DFT results

Task: estimate the rigid-ion Morse (force field) result for O4SnSr2 [Pbam].
Answer: mean atomic volume 15.1 A^3/atom